{"formula": "Zn₃S₂Se", "sg": "P2₁", "case": "substitutional aluminum on the zinc site (site 2 of 3), 1 in 12", "xc": "r2SCAN", "theoretical largest eigenvalue gap in the neighborhood of the Fermi level [eV]": 2.456, "theoretical occupied-unoccupied gap [eV]": 0.000}
{"formula": "spinel Sc₂ZnO₄", "case": "substitutional lead on the scandium site, 1 in 8", "xc": "PBEsol", "theoretical largest eigenvalue gap in the neighborhood of the Fermi level [eV]": 1.394, "theoretical occupied-unoccupied gap [eV]": 0.000}
{"formula": "Sr2CaWN4", "sg": "Pmn21", "case": "Nb substituting for W, 1 in 4", "xc": "HSE06", "theoretical largest eigenvalue gap in the neighborhood of the Fermi level [eV]": 2.139, "theoretical occupied-unoccupied gap [eV]": 0.946, "net spin magnetic moment per cell [μ_B]": 1, "largest local magnetic moment (spin contribution) [μ_B]": 0.560}
{"formula": "ZnSiO₃", "sg": "Ibam", "case": "substitutional tin on the silicon site, 12.5% Sn", "xc": "BLYP", "theoretical largest eigenvalue gap in the neighborhood of the Fermi level [eV]": 2.955, "theoretical occupied-unoccupied gap [eV]": 2.955}